Simulation summary

When rhombohedral MoCo3Si4 (space group R3, rhombohedral) is calculated with LAK, the density of states within about 0.4 eV of the Fermi level is 0.651 states/eV per atom.